Computed values

Crystal, Symmetry, measured, Functional, Result
Na4Ga7N6, P3m1, -, DFT (r2SCAN), atomic volume 15.8 Å3/atom
cubic CaN2Ta, Fd-3m, -, DFT (r2SCAN), magnetization M 0.00 μB/atom
tetragonal Ga4Sr, I4/mmm, -, linear response in PBEsol, electron-phonon coupling constant λ 0.32
tetragonal KLiO, P4/nmm, -, r2SCAN+U, magnetization M 0.00 μB/atom
trigonal ClOPtS2Tm, P-3m1, -, vdW-DF-cx, mass per unit volume 7.16 g/cm³
cryolite (sodium aluminum hexafluoride), -, "refractive index 1.35 (at 5000 nm), size of the birefringence 0.001 (cryolite, monoclinic, at 589 nm, maximum birefringence)", "HSE06, on the structure from r2SCAN, of the electrons alone, at long wavelengths", refractive index from the HSE06 hybrid functional 1.344; HSE06-calculated refractive-index anisotropy Δn 0.001
tetragonal Be2Br2I4Zn, P-4n2, -, G0W0 with spin-orbit coupling, calculated band gap Eg 5.22 eV
(110)-oriented cubic perovskite potassium trifluoronickelate surface, -, -, r2SCAN+U, surface formation energy 0.79 J/m2
orthorhombic BH2N, Pmn21, "BH2N (tetragonal, P41212): density 1.115 g/cm³ (115 K, calculated from lattice parameters)", r2SCAN+rVV10, mass per unit volume 1.79 g/cm³; energy above the convex hull of competing phases 64 meV per atom; cohesive energy Ec 4.59 eV atom⁻¹
trigonal ordered MoTe1.5Se0.5, P3m1, -, r2SCAN+rVV10, formation energy from the elements -0.40 eV atom⁻¹
HfTiInC, P63mc, -, "phonons alone in r2SCAN, at 300 K", electronic mean free path ℓ at room temperature calculated with r²SCAN 16.9 nm
orthorhombic O5Pb3Te, Cmc21, -, DFT (r2SCAN), atomic volume 19.6 Å3/atom
monoclinic lithium metahafnate (Li2HfO3), C2/c, -, hybrid DFT (HSE06), calculated direct gap Eg^dir 6.10 eV
monoclinic O24S10Ti17, C2, -, DFT (r2SCAN), atomic volume 14.9 Å3/atom
tetragonal Hf3Si2, P4/mbm, -, DFT-PBEsol, thermal pressure coefficient at room temperature (PBEsol) 3.23 MPa/K; magnitude of the PBEsol mean coefficient of linear thermal expansion αL at room temperature 7.3 ppm/°C
orthorhombic Lu2PbPd2, Cmmm, -, r2SCAN+rVV10, formation energy from the elements -0.83 eV atom⁻¹